| Formula | Space group | System | Method | Remark | Result |
|---|---|---|---|---|---|
| Nb₂TaCN₂ | No. 44 | - | PBE | - | density of electronic states g(E) within roughly 0.2 eV on either side of the Fermi level 0.324 states/eV per atom |
| InBAs₂ | No. 160 | - | AM05 | - | density of electronic states g(E) within roughly 0.2 eV on either side of the Fermi level 0.118 states/eV per atom |
| ReTaS₂Se₂ | No. 187 | - | r2SCAN | - | density of electronic states g(E) within roughly 0.2 eV on either side of the Fermi level 0.698 states/eV per atom |
| MnRu4 | R-3m | on the lattice of MnFe4 | PBE | - | density of electronic states g(E) within roughly 0.2 eV on either side of the Fermi level 0.853 states/eV per atom |
| PbMg₂P₂ | No. 115 | - | RPBE | - | density of electronic states g(E) within roughly 0.2 eV on either side of the Fermi level 0.410 states/eV per atom |
| La2Cu2Ag | P4/mbm | on the lattice of La2Cu2In | PBE | doubtful | density of electronic states g(E) within roughly 0.2 eV on either side of the Fermi level 0.683 states/eV per atom |
| Cu₂PF | No. 166 | - | PBEsol | - | density of electronic states g(E) within roughly 0.2 eV on either side of the Fermi level 0.320 states/eV per atom; Fermi velocity averaged over the Fermi surface 5.863 10⁵ m/s |
| VN | No. 194 | ε_biax = -2% in the (0001) plane | PBEsol | - | density of electronic states g(E) within roughly 0.2 eV on either side of the Fermi level 0.362 states/eV per atom; Fermi velocity averaged over the Fermi surface 3.083 10⁵ m/s; energy difference ΔE with respect to the unstrained lattice 15.27 meV/atom; average of the two in-plane principal stresses (tension taken as positive) -15.17 GPa |